Computed values

Ba10CaLa (space group #139) by mBEEF -> volume 61.6 Å³/atom
Y4Sc2WO12 (space group #1) by r²SCAN -> highest zone-centre vibration of the computed cell 814.4 cm⁻¹, energy of mixing from Sc6WO12 and Y6WO12 in the R-3 structure 11.62 meV/atom
SrZnSb (space group #12) by GGA-PBEsol (remark: without LO-TO splitting) -> highest zone-center phonon frequency 184 cm-1
Cs3Ag2Br (space group #123) by r²SCAN -> lowest optical phonon at the zone centre (negative if imaginary) 29.08 cm⁻¹
SrLuCo4Ge4 (space group #65) by PET-OMat-S (machine-learned potential) -> transverse speed of sound in a polycrystal 2.755 km/s, elastic Debye temperature 358.7 K
LuFClI (space group #160) by HSE06+D3(BJ) -> volume 22.9 Å³/atom
PbCd2S2Se (space group #36) by rSCAN -> calculated band gap 2.24 eV
Cs2TaOBr5 (space group #107) by DFT-LDA -> calculated band gap 1.55 eV